First-principles data

PuPt₅ (space group #216)
functional: r2SCAN
interband ε2 (3 eV): 15
interband ε2 (5 eV): 8.6

Na2NbO2(AsO4) (space group C2/c)
functional: r2SCAN
mean Bader charge (Na): 0.90 e
mean Bader charge (Nb): 2.85 e
mean Bader charge (As): 2.83 e
mean Bader charge (O): -1.25 e

CuRhO₃ (space group #65)
functional: HSE06
sizes of the largest moments within atomic spheres (Cu): 0.76 μB
sizes of the largest moments within atomic spheres (Rh): 0.29 μB
sizes of the largest moments within atomic spheres (O): 0.14 μB

Ra2GdOsO6 (space group Fm-3m)
functional: r2SCAN
electron density of states mass: 1.2 m_e
effective density of conduction states at 300 K: 3.1e+19 per cm³
distance to the next conduction band of its spin: 0.63 eV
hole mass: 2.2 m_e
hole density of states mass: 3.3 m_e
effective density of valence states at 300 K: 1.5e+20 per cm³

NiZn8Ga2 (space group C2/m)
functional: r2SCAN
interband ε2 (0.5 eV): 112
interband ε2 (0.75 eV): 87
interband ε2 (1 eV): 69
interband ε2 (1.25 eV): 52
interband ε2 (1.5 eV): 40
interband ε2 (2 eV): 32

C₇H₁₂ClNO₆ (space group #2)
functional: r2SCAN+rVV10
nearest neighbours (H–O): 0.97 Å
nearest neighbours (H–N): 1.04 Å
nearest neighbours (C–H): 1.08 Å
nearest neighbours (C–O): 1.25 Å
nearest neighbours (C–C): 1.37 Å
nearest neighbours (H–Cl): 2.00 Å

ScNiRh (space group #74)
functional: r2SCAN
interband ε2 (3 eV): 12
interband ε2 (5 eV): 8.3

Ba2Pd6ZnAs (space group C2/m)
functional: r2SCAN
mean Bader charge (Ba): 1.33 e
mean Bader charge (Pd): -0.45 e
mean Bader charge (Zn): 0.22 e
mean Bader charge (As): -0.18 e